Simulation summary

crystal; case; functional; theoretical E_LUMO − E_HOMO of the thin slab before the step (surface states counted) [eV]; top of the slab's occupied states referenced to vacuum before the step [eV]; position of the initial slab's lowest empty electronic state relative to E_vac [eV]; theoretical thin-slab band gap with surface states for the activated complex [eV]; theoretical thin-slab band gap including surface states after the reaction and removal of any gaseous product [eV]; highest occupied orbital energy E_HOMO of the reacted slab (vacuum level at zero, any gaseous product desorbed) [eV]
α-cristobalite SiO2(101) with a single-silanol surface concentration of 4.9 × 10¹⁴ cm⁻²; reaction O-H* + SiH2I2 → O-SiHI2* + H2 (first ligand exchange), in-plane supercell area of 1.63 nm²; HSE06-D3(BJ)//r²SCAN+rVV10; 7.75; -9.20; -1.44; 4.77; 5.57; -7.52